amorphous multicomponent oxide with In, Ga and Zn cations in a mole ratio of 3:1:2, Zn atom (neighbours O at 1.91, 1.92, 2.00 and 2.03 Å; nearest metal Ga at 2.77 Å; 3.78 Å from the defect) at interstitial H (charge +1; as a hydroxyl; nearest metals Ga at 2.3 Å, In at 2.7 Å, In at 2.7 Å, In at 2.9 Å and In at 2.9 Å) / LAK on r2SCAN geometries (remark: such values missed their lab check; a learned potential made the glass; includes a lasting rearrangement of the glass; the sign means little, as η is near 1) / quadrupole coupling C_Q of ⁶⁷Zn -22.7 MHz / field-gradient asymmetry η 1
gas-phase dissociative electron attachment e⁻ + Nb(tBu)Cl4 → Nb(tBu)Cl3⁻ (rearranged) + Cl / PBE0-D3(BJ)//ωB97X-D3(BJ) (remark: not checked against measurements) / thermochemical threshold energy at 0 K 0.94 eV
amorphous In-Ga-Zn oxide (In:Ga:Zn = 1:2:1), Ga atom (neighbours O at 1.83, 1.86 and 1.92 Å; H at 1.54 Å; nearest metal In at 3.09 Å; 1.54 Å from the defect) at an O vacancy holding two H (charge 0; as two H on metals; the missing O was bonded to 2 Ga and 1 Zn; nearest metals Ga at 1.7 Å, Zn at 2.6 Å, Ga at 2.6 Å, Ga at 3.1 Å and Ga at 3.1 Å) / DFT-r2SCAN (remark: such values missed their lab check; a learned potential made the glass; includes a lasting rearrangement of the glass) / quadrupole coupling C_Q of ⁷¹Ga -25.9 MHz / field-gradient asymmetry η 0.57
uncoated rutile-phase TiO2(110), ordered monolayer of the sulfonic acid C12H26O3S (R-SO3H → RSO3* + H*, R = dodecyl, H* on a surface anion) / rev-vdW-DF2 (remark: not checked against measurements; sensitive to the slab's thickness; a small difference, which magnifies errors) / reaction energy per added molecule (on going from 2.61 to 3.49 per nm², negative if favourable) -2.3 eV
La2Si2O7 in the amorphous state, reaction La-O + H2S → La-SH + H-O of one molecule with one La-O bond, one representative site: d(La–O) = 2.51 Å, attacked La neighbors 8 O, leaving O neighbors 1 Si + 3 La, ∠La–O–X = 103°, 106°, 118° from this bond / rev-vdW-DF2 on r2SCAN+rVV10 geometries (remark: the same calculation in r2SCAN+rVV10 missed its lab check on reaction energies; a learned potential made the glass; other bonds change too; the search is unsure in glasses with a metal; the molecule splits at another bond first; the attacked bond doesn't fully break; counted from a lower form of the glass) / reaction energy (from the free gas and the empty glass, negative if favourable) 0.94 eV
rhenium (#194), free-standing 1.9 nm thick (10-11) film, 18 atomic layers, both surfaces Re-terminated and cleaved 0.35 Å above the next layer, T = 300 K, transport along [11-2-3] / PBEsol on rescaled r2SCAN geometries (remark: not checked against measurements) / ballistic conductance per width 16.5 G₀/nm / ballistic conductance per cross-sectional area 0.679 ×10¹⁵ S/m² / ratio to the bulk's ballistic conductance per area 0.476 / ratio to the bulk's conductivity (at the same constant relaxation time) 0.230
dissociation step *RhCl(PF3)2 → *RhCl(PF3) + *PF3 on Cl/Rh(211) with 5.6 Cl atoms per nm² already on the surface, in-plane cell area 1.78 nm² / harmonic transition-state theory on optB88-vdW//rev-vdW-DF2 (remark: the same calculation in rev-vdW-DF2 missed its lab check on clean surfaces' barriers; may be too fast, as any rise to the separated fragments isn't counted) / log10 of the reaction probability per collision from the gas (300 °C, if the layer doesn't block it) 0.0
amorphous gallium zinc oxide with an atomic Ga:Zn ratio of 5:1, Ga atom (bonded to 5 O; 3.27 Å from the defect) at an O vacancy holding one H (charge -1; as H on metal; the missing O was bonded to 3 Ga; nearest metals Ga at 1.6 Å, Ga at 1.7 Å, Ga at 2.1 Å, Ga at 3.2 Å and Ga at 3.6 Å) / DFT-r2SCAN (remark: not checked against measurements; a learned potential made the glass; metals trap two of the electrons; without the cell's charged background, about 0.2 eV higher per unit of positive charge; with the core hole its sign may differ) / initial-state Ga 1s binding-energy shift (relative to its element's mean in the defect-free film) -0.82 eV / initial-state Ga 1s binding-energy shift (relative to the same atom without the defect) 0.12 eV
amorphous indium zinc oxide with an atomic In:Zn ratio of 1:3, O atom (of a hydroxyl; neighbours Zn at 2.00 Å (which has 4 O), Zn at 2.01 Å (4 O), In at 2.24 Å (3 O); H at 1.006 Å; 1.01 Å from the defect) at interstitial H (charge -1; as a hydroxyl; nearest metals Zn at 2.3 Å, Zn at 2.4 Å, Zn at 2.4 Å, In at 2.7 Å and Zn at 2.8 Å) / DFT-r2SCAN (remark: such values missed their lab check; a learned potential made the glass; it may ionize in a larger cell; metals trap two of the electrons, and in HSE06 such forms are almost never as stable as charge +1; includes a lasting rearrangement of the glass) / quadrupole coupling C_Q of ¹⁷O -3.61 MHz / field-gradient asymmetry η 0.56
bare W(110), Cl atom (bonded to Ti, and to W of the surface; one of 4 alike) of intact adsorbed TiCl4, coverage 0.88 per nm² / r2SCAN ΔSCF on r2SCAN+rVV10 geometries (remark: its lab check passed, but had no case like this; at best metastable, as a reacted form is lower) / core-level Cl 2p3/2 binding energy (from the Fermi level, calibrated to one measured line) 198.77 eV
the gas-phase dissociative ionization e⁻ + NbHEt4 → NbEt4⁺ (rearranged) + H + 2 e⁻ / B2GP-PLYP-D3(BJ)//ωB97X-D3(BJ) (remark: not checked against measurements) / thermochemical threshold energy at 0 K 7.96 eV
MeOH adsorbed on InP(100)-(2×2), ending in P dimers with one H each, adsorbed as the whole molecule, 0.72 per square nanometre / rev-vdW-DF2//r2SCAN+rVV10 (remark: not checked against measurements) / adsorption energy (negative if bound) -0.43 eV